DFT-r2SCAN run on Ru self-diffusion along the Σ7 (21-30)[0001] symmetric tilt grain boundary in hcp Ru (remark: this method missed its lab check) finished: Evf of Ru = 1.24 eV, self-interstitial formation energy E_f^SIA of Ru = 1.36 eV